Simulation summary

- Y6C2PS3 (space group C2/m): r2SCAN states at the Fermi level 0.16 per eV per atom
- La2MgIn3 (space group Fmmm): r2SCAN states at the Fermi level 0.61 per eV per atom
- Ba6RhIn (space group C2/m): r2SCAN+rVV10 states at the Fermi level 0.73 per eV per atom
- Ti3Rh2Si3 (space group Cmcm): r2SCAN states at the Fermi level 0.66 per eV per atom
- Ba2Ag3In4Al (space group P-4m2): r2SCAN states at the Fermi level 0.47 per eV per atom
- Li4La3Ge4 (space group Immm): r2SCAN states at the Fermi level 0.28 per eV per atom
- Sc3PdCu8 (space group P3m1): r2SCAN states at the Fermi level 0.62 per eV per atom
- Ta3AuN (space group Cmcm): r2SCAN states at the Fermi level 0.43 per eV per atom
- YNi4Al8 (space group I4/mmm): r2SCAN states at the Fermi level 0.33 per eV per atom
- Ba2PtGe3 (space group Fmmm): r2SCAN states at the Fermi level 0.49 per eV per atom
- ScAu2Si (space group Cmcm): r2SCAN states at the Fermi level 0.35 per eV per atom
- Y4CoAt5 (space group C2/m): r2SCAN+rVV10 states at the Fermi level 0.23 per eV per atom